DFT (r2SCAN) gives MnGaGe [I4/mmm] an ε1 at 633 nm of 1.6 and an imaginary dielectric function ε2(633 nm) of 18.

DFT (r2SCAN) gives La₂Ir₉Al₁₆ [Immm, no. 71] an ε1 at 633 nm of 1.8 and an imaginary dielectric function ε2(633 nm) of 16.

DFT (r2SCAN) gives Sc6Ru2Bi [Immm] an ε1 at 633 nm of 2.5 and an imaginary dielectric function ε2(633 nm) of 19.

DFT (r2SCAN) predicts that ScHfZrCu [P4mm, no. 99] has an ε1 at 633 nm of -2.9 and an imaginary dielectric function ε2(633 nm) of 16.

DFT (r2SCAN) gives La₂RuAuN [P4/mmm, no. 123] an ε1 at 633 nm of -4.2 and an imaginary dielectric function ε2(633 nm) of 19.

DFT (r2SCAN) gives Ca3Pd4Zn2 [C2/m] an ε1 at 633 nm of -4.5 and an imaginary dielectric function ε2(633 nm) of 9.1.

DFT (r2SCAN) gives Cr₆GaSi [Pm3̄, no. 200] an ε1 at 633 nm of 4.8 and an imaginary dielectric function ε2(633 nm) of 28.

DFT (r2SCAN) gives ordered Sr₀.₅Ca₀.₅MgAu₂ [R3̄m, no. 166] an ε1 at 633 nm of -7.8 and an imaginary dielectric function ε2(633 nm) of 9.9.

DFT (r2SCAN) gives Ti₃Cu [P4/mmm, no. 123] an ε1 at 633 nm of -10 and an imaginary dielectric function ε2(633 nm) of 19.

DFT (r2SCAN) gives HfZrCuSi₄ [Cmcm, no. 63] an ε1 at 633 nm of 6.2 and an imaginary dielectric function ε2(633 nm) of 24.

DFT (r2SCAN) gives Sr₂Pd₂Sn [C2/c, no. 15] an ε1 at 633 nm of -3.3 and an imaginary dielectric function ε2(633 nm) of 14.

DFT (r2SCAN) gives L12 CoNi₃ an ε1 at 633 nm of -15 and an imaginary dielectric function ε2(633 nm) of 22.